DFT (r2SCAN) predicts that GeSi3 (Pmc21) (+2.25% shear strain between [001] and [100]) has a lowest zone-center optical phonon frequency (negative if imaginary) of 77.73 cm⁻¹. DFT (LDA) predicts that 2H-molybdenum ditelluride has a lowest zone-center optical phonon frequency (negative if imaginary) of 30.03 cm⁻¹. DFT-PBEsol gives Cd4SSe2Te (P3m1) (+1% biaxial strain in the (0001) plane) a lowest zone-center optical phonon frequency (negative if imaginary) of 22.77 cm⁻¹. DFT-PBEsol predicts that TlIn₂P₃ (P3m1) (uniaxial strain ∥ [1-100]: +4.5%) has a lowest zone-center optical phonon frequency (negative if imaginary) of 36.71 cm⁻¹. DFT-PBE predicts that MoRh (R-3m) has a lowest zone-center optical phonon frequency (negative if imaginary) of 107.9 cm⁻¹. GFN1-xTB (tight binding) predicts that Ge₇C (P3m1) has a lowest zone-center optical phonon frequency (negative if imaginary) of 39.05 cm⁻¹. DFT-PBE gives L21 Rh₂CuSn (under biaxial strain of +2.4% in the (001) plane) a lowest zone-center optical phonon frequency (negative if imaginary) of 141.8 cm⁻¹. PBE+D3(BJ) predicts that AlBN2 (P-6m2) (remark: doubtful) has a lowest zone-center optical phonon frequency (negative if imaginary) of -54.15 cm⁻¹. GFN1-xTB (tight binding) gives Ti4NbN5 (C2/m) a lowest zone-center optical phonon frequency (negative if imaginary) of 120.0 cm⁻¹. DFT-PBEsol predicts that gamma-silicon nitride has a lowest zone-center optical phonon frequency (negative if imaginary) of 310.0 cm⁻¹ and a mean high-frequency relative permittivity of 5.306. Measurements on Si3N4 (phase not stated) find an electronic permittivity of 4. DFT-PBE predicts that MgHfO₃ (magnesium hafnate) (Pm-3m) has a lowest zone-center optical phonon frequency (negative if imaginary) of -249.2 cm⁻¹ and a birefringence (ne − no) of 0.000. MACE-MPA-0 (machine-learned potential) gives In₃Al₂GaO₉ (P-3m1) a lowest zone-center optical phonon frequency (negative if imaginary) of -327.6 cm⁻¹. rigid-ion Morse (force field) predicts that B3 zinc oxide (under biaxial strain of +1.5% in the (111) plane) has a lowest zone-center optical phonon frequency (negative if imaginary) of 450.7 cm⁻¹. PET-OMat-S (machine-learned potential) gives GaAlAsSb (P3m1) (-0.8% biaxial strain in the (0001) plane) a lowest zone-center optical phonon frequency (negative if imaginary) of 53.38 cm⁻¹. TPSS gives wurtzite indium nitride (under biaxial strain of +1.5% in the (0001) plane) a lowest zone-center optical phonon frequency (negative if imaginary) of 84.23 cm⁻¹. DFT-PBE predicts that TaGeSi (I4mm) (on the lattice of WGeSi) has a lowest zone-center optical phonon frequency (negative if imaginary) of 200.3 cm⁻¹. rVV10 predicts that GeBi₃SbTe₇ (P3m1) has a lowest zone-center optical phonon frequency (negative if imaginary) of 12.41 cm⁻¹. MACE-MPA-0 (machine-learned potential) predicts that Heusler TiAlRu₂ (Fm-3m) has a lowest zone-center optical phonon frequency (negative if imaginary) of 199.6 cm⁻¹. DFT-PBE predicts that TiSiO₄ (titanium orthosilicate) (Cmmm) (uniaxial strain ∥ [100]: -1.5%) has a lowest zone-center optical phonon frequency (negative if imaginary) of 112.8 cm⁻¹. DFT-PBEsol gives Mg₂AsI (R3m) (under biaxial strain of -1.5% in the (0001) plane) a lowest zone-center optical phonon frequency (negative if imaginary) of 37.71 cm⁻¹. DFT-PBE gives In₂GaPSb₂ (P3m1) a lowest zone-center optical phonon frequency (negative if imaginary) of 40.23 cm⁻¹. GFN1-xTB (tight binding) predicts that zincblende SiGe (under biaxial strain of +1.2% in the (110) plane) has a lowest zone-center optical phonon frequency (negative if imaginary) of 316.7 cm⁻¹. PET-OMat-S+D3(BJ) (machine-learned potential) predicts that cinnabar-type mercury telluride has a lowest zone-center optical phonon frequency (negative if imaginary) of 27.43 cm⁻¹. DFT-PBEsol gives marcasite-type ruthenium diantimonide (under biaxial strain of +0.75% in the (100) plane) a lowest zone-center optical phonon frequency (negative if imaginary) of 88.63 cm⁻¹. DFT (r2SCAN) gives IrCo₃ (Pm-3m) (remark: doubtful) a lowest zone-center optical phonon frequency (negative if imaginary) of 145.2 cm⁻¹. DFT-PBE predicts that LiHgP (F-43m) (+3% biaxial strain in the (111) plane) has a lowest zone-center optical phonon frequency (negative if imaginary) of 108.1 cm⁻¹. GFN1-xTB (tight binding) gives GaAl₇P₈ (Pm) a lowest zone-center optical phonon frequency (negative if imaginary) of 83.17 cm⁻¹. GFN1-xTB (tight binding) gives InGaN₂ (P3m1) (-1.5% strain along [11-20], no Poisson relaxation) a lowest zone-center optical phonon frequency (negative if imaginary) of 78.25 cm⁻¹. DFT (LDA) predicts that TiWO₅ (I4mm) has a lowest zone-center optical phonon frequency (negative if imaginary) of -180.6 cm⁻¹. DFT (LDA) predicts that SnPb₃S₄ (Pm-3m) (lattice parameters set to SnPb₃Se₄ values) has a lowest zone-center optical phonon frequency (negative if imaginary) of -113.2 cm⁻¹. DFT-PBE predicts that Mg₄S₂SeTe (P3m1) has a lowest zone-center optical phonon frequency (negative if imaginary) of 37.28 cm⁻¹, a mean high-frequency relative permittivity of 4.664 and a mean long-wavelength refractive index of 2.160. DFT-PBEsol gives WMo₃ (Cmmm) (uniaxial strain ∥ [010]: -3%) a lowest zone-center optical phonon frequency (negative if imaginary) of 97.69 cm⁻¹.